DFT results

Q: What does r2SCAN+rVV10 give for a surface Mg atom (bonded to 5 O, and to C of the adsorbate; level with the adsorbate-free surface's top heavy atom) beside intact adsorbed hexafluoroacetylacetone (enol) on bare MgO(100) (coverage 0.71 per nm²) (remark: at best metastable, as a reacted form is lower; a bond of the surface opens)?
A: The shortest Mg-O bond distance is 2.00 Å, the d_max(Mg–O) is 2.27 Å and the magnesium–carbon bond distance to the adsorbate is 2.39 Å.